Computed values

According to r2SCAN, orthorhombic Rb<sub>2</sub>Ba(O<sub>2</sub>)<sub>2</sub> (Fddd, #70) has a magnetization M of 0.00 Bohr magnetons per atom.